Simulation summary

Calculations on a shorted capacitor of wurtzite Al0.67Sc0.33N (0001) between Pt(111) electrodes (8 cation planes thick, ordered alloy with zigzag chains of the rarer cation, fcc Pt strained to fit the film, abrupt single-domain model, polarized from bottom to top, with one added H atom in the layer of cation plane 5 from the bottom, one per 55 Å², neutral cell) with spin-polarized r²SCAN+rVV10 on geometries relaxed without spin (remark: not checked against measurements) yield a formation energy of the added H (relative to H2 at 0 K, uncorrected) of 0.53 eV.